DFT results

DFT-r2SCAN predicts that Ti5Ta in P2/m has a bulk modulus of 125 GPa.